Simulation summary

We ran r²SCAN+rVV10 with HSE06 band edges on R-3c AlF3(0001) on P4/mmm Ca3BN3(110), fit 2 and found that its valence offset (film less substrate) is -7.60 eV and its conduction offset (film less substrate) is 1.86 eV. We ran r²SCAN+rVV10 with HSE06 band edges on the cubic LiCl (100)/cubic GaAs (100) heterojunction and found that its valence offset (film less substrate) is -3.64 eV and its conduction offset (film less substrate) is 2.94 eV. We ran r²SCAN+rVV10 with HSE06 band edges on R-3 MgTiO3(0001) on F-43m GaSb(111)A and found that its valence offset (film less substrate) is -4.47 eV and its conduction offset (film less substrate) is 0.179 eV. When an AlP<sub>0.4375</sub>As<sub>0.5625</sub>/AlP<sub>0.0625</sub>As<sub>0.9375</sub> heterostructure on a (001) GaAs substrate is calculated with HSE06 + SOC, the electron barrier from the first layer into the second is 0.194 eV, the hole barrier from the first layer into the second is -0.121 eV, the calculated first layer's gap is 1.91 eV and the calculated second layer's gap is 1.99 eV. When cubic MgAl<sub>2</sub>O<sub>4</sub> (111)/hexagonal BaTiSi<sub>3</sub>O<sub>9</sub> (11-20) is calculated with r²SCAN+rVV10, the work of separation is 2.54 J/m², the shortest distance across is 1.63 Å and the interface dipole is -1.31 eV. When GeNi<sub>2</sub>Zr [P6<sub>3</sub>/mmc] is calculated with r2SCAN, the bulk modulus is 176 GPa. When FeSi2 (Cmce) is measured, the formation enthalpy is -18.6 kcal/mol (298 K). We ran r2SCAN on orthorhombic FeSi<sub>2</sub> and found that its formation energy is -0.28 eV per atom. We ran r²SCAN+rVV10 with HSE06 band edges on cubic Ag (100) on top of monoclinic La<sub>2</sub>SiO<sub>5</sub> (010), coincidence cell 3 (remark: this method failed a lab check: a barrier's change between two metals on one substrate) and found that its electron barrier is 2.86 eV and its hole barrier is 3.38 eV. We ran dielectric-dependent PBE0 on a-Al<sub>0.7</sub>P<sub>0.3</sub>O<sub>1.8</sub> on a GaN substrate (remark: a learned potential made the glass) and found that its calculated insulator gap is 8.59 eV. When orthorhombic Zn<sub>2</sub>PN<sub>3</sub> (100)/HfO<sub>2</sub> (011) (Pbca), coincidence cell 2 is calculated with r²SCAN+rVV10, the work of separation is 1.60 J/m², the shortest distance across is 1.95 Å and the interface dipole is 0.598 eV. When a bilayer with YOI on top of PtO<sub>2</sub> is calculated with r²SCAN+rVV10 with HSE06 band edges (remark: this method failed a lab check: barrier for holes), the hole barrier from the lower sheet into the upper is -1.32 eV. We ran r²SCAN+rVV10 on tetragonal CoPt (001)/tetragonal AlGaAs<sub>2</sub> (001) [zincblende (100)] and found that its shortest distance across is 2.32 Å and its interface dipole is 0.0320 eV. When cubic AgBr (110)/orthorhombic Zn<sub>2</sub>SnO<sub>4</sub> (001) [spinel (100)] is calculated with r²SCAN+rVV10, the shortest distance across is 2.11 Å. We ran r²SCAN+rVV10 on WSTe on GeSe and found that its binding energy is 20.3 meV/Å², its spacing is 3.56 Å and its interface dipole is -0.142 eV. As measured, La on Si has a Schottky barrier for electrons of 0.4 eV (n-type) and a Schottky barrier for holes of 0.7 eV (p-type). When the Si (001)/La interface is calculated with r²SCAN with HSE06 band edges, the electron barrier is 0.159 eV and the hole barrier is 0.960 eV. We ran HSE06 with r²SCAN's spin-orbit shift on a bilayer with BiOBr on top of WSi<sub>2</sub>N<sub>4</sub> and found that its calculated lower sheet's gap is 2.73 eV and its calculated upper sheet's gap is 3.08 eV.